Simulation summary

- cubic Co (Fm3̄m), close-packed A-step edge (square microfacet) on the (111) face, unreconstructed, one layer high, from the vicinal (557) surface with terraces 12.0 Å wide: RPBE on rescaled PBEsol geometries (remark: such dipoles came out smaller than the few measured ones) step dipole moment per repeat unit (positive when it reduces the work function) 0.200 D